First-principles data

Rb3AgSe2 (R-3c) by r²SCAN => formation energy -1.1 eV/atom
Y(OH)F2·H2O (No. 14) by r2SCAN+rVV10 => net spin moment 0.0 Bohr magnetons per atom
FeTlCl4 (No. 11) by r2SCAN+U+rVV10 => cell volume per atom 28 Å³ per atom
Ti4UN5 (No. 166), ion: Cu, by: interstitial by the learned potential PET-OMat (on structures that it relaxed and DFT didn't) => ML-potential diffusion barrier for interstitial Cu 0.64 eV
LaLiSb2 (No. 129) by r²SCAN => cell volume per atom 27 Å³ per atom
Rh3P2 (P-4m2) by r²SCAN => compression modulus 222 GPa
Ti2CeSi2C (No. 123) by GGA-PBE => mass density 5.14 g cm⁻³, E_compound − E_competing phases 10 meV per atom, E_coh 6.08 eV/atom, total DOS at the Fermi energy 0.88 per eV per atom
VMnNiO5 (No. 15) by r²SCAN => mass density 4.35 g cm⁻³, E_compound − E_competing phases 39 meV per atom, E_coh 5.40 eV/atom
HfLuHO3 (No. 160) by r²SCAN => formation energy -3.1 eV/atom
Pd4La3Ge4 (No. 71) by GGA-PBEsol => net spin moment 0.0 Bohr magnetons per atom
SbAs3 (No. 146) by r2SCAN+rVV10 => cell volume per atom 26 Å³ per atom
OsNaK2O6 (No. 225) by GGA-PBE => cell volume per atom 15 Å³ per atom